Computed values

hcp Cu, neutral N interstitial, under +2% of biaxial strain in the (0001) plane, 36-atom cell, from the pure elements; DFT (PBEsol); energy of formation: 1.24 eV
NbW3S2Se6 in No. 1, neutral W vacancy defect (site 1 of 3), 24-atom cell, from the pure elements; DFT (PBEsol) (remark: doubtful: it includes the strain energy of another functional's geometry); energy of formation: 4.76 eV
Hf2CN in R-3m, neutral Hf vacancy, 28-atom cell, from the pure elements; PET-OMat-S (machine-learned potential); energy of formation: 4.75 eV
TiSnS4 in No. 82, neutral Ti vacancy defect, 30-atom cell, from the pure elements; AM05 (remark: doubtful: it includes the strain energy of another functional's geometry); energy of formation: 3.72 eV
BiSb3Te6 in No. 1, neutral Te vacancy defect (site 4 of 6), 30-atom cell, from the pure elements; PBE+D3(BJ) (remark: doubtful); energy of formation: 1.49 eV
In3AlP3Sb in Amm2, neutral Al vacancy, 32-atom cell, from the pure elements; DFT (PBE); energy of formation: 3.22 eV
ordered Mg0.5Hg0.5S in No. 160, neutral S vacancy defect (next to 1 Hg and 3 Mg), 28-atom cell, from the pure elements; MACE-MPA-0 (machine-learned potential); energy of formation: 2.44 eV
ordered Mg0.25Zn0.75O in No. 6, neutral Li interstitial, 32-atom cell, from the pure elements; MACE-MPA-0 (machine-learned potential); energy of formation: -0.10 eV
ordered Zr0.25Ti0.75O2 in No. 10, neutral O vacancy defect (site 2 of 4), 48-atom cell, from the pure elements; r2SCAN meta-GGA (remark: doubtful); energy of formation: 5.09 eV
NbWAl10 in No. 149, neutral Al vacancy defect (site 4 of 5), 36-atom cell, from the pure elements; DFT (PBE); energy of formation: 2.35 eV
Sn3SiO8 in R-3, neutral O vacancy (next to 3 Sn), 24-atom cell, from the pure elements; MACE-MPA-0+D3(BJ) (machine-learned potential); energy of formation: 3.52 eV
ordered Sn0.5Ge0.5O2 in No. 30, neutral O vacancy defect (next to 2 Ge and 1 Sn), 24-atom cell, from the pure elements; r2SCAN meta-GGA (remark: doubtful: it includes the strain energy of another functional's geometry); energy of formation: 4.57 eV